Computed values

Q: What does r²SCAN+rVV10 give for a freestanding HfO2 membrane with (001) faces and 6 cation layers, derived from the polar oIII polymorph (Pca2_1) (polar axis c, 1×2 cell, with 2 × (OH⁻ added on the positive face and H⁺ added on the negative face), doped with 1 La for Hf and 1 interstitial H per 52 Å² cell, dopants in the outermost cation layer at the polarization's positive face) (remark: not checked against measurements; includes a lasting rearrangement of the host)?
A: The average ECN of La is 5.2, the mean La–ligand bond length is 2.418 Å, the mean La Bader charge is 2.17 e, the d_min(La–H) is 3.24 Å and the mean change of the bond vectors well away from the dopants is 0.01 Å.